Computed values

non-crystalline Nb$_2$O$_5$, reaction Nb-O + HF → Nb-F + H-O of one molecule with one Nb-O bond, one typical bond, r = 2 Å, θ(Nb–O–Nb) = 163°, nearest neighbors of attacked Nb: 6 O, of leaving O: 2 Nb by PBE0-D3(BJ) on r²SCAN+rVV10 geometries (remark: barely checked against measurements; a learned potential made the glass; other bonds change too; probably about 0.2 eV too low, to judge by coupled cluster on molecules; the search is unsure in glasses with a metal; includes the molecule's move from another atom, where it may react more easily; the attacked bond doesn't fully break) -> E$_{act}$ with respect to the molecule's most favorable state next to the bond 1.18 eV
the reaction HCHO* → HCO* + H* on Ir(111) precovered with 3.1 acac per nm², 1.61 nm² cell, acac: acetylacetonate by harmonic transition-state theory on optB88-vdW//rev-vdW-DF2 (remark: the same calculation in rev-vdW-DF2 missed its lab check on clean surfaces' barriers; the layer rearranges into a higher form than its reference, and a lower one may exist; the layer has a lower arrangement that the search missed; the search may have missed a lower arrangement of the layer; the saddle is mainly another motion than the bond's breaking) -> base-10 logarithm of the forward reaction rate constant in s⁻¹ at 200 °C 11.7, base-10 logarithm of the forward reaction rate constant in s⁻¹ at 300 °C 11.9, base-10 logarithm of the forward reaction rate constant in s⁻¹ at 400 °C 12.0